Calculated properties

- MoNi₂Ru (I4̄m2, tetragonal): r²SCAN E_f -0.01 eV atom⁻¹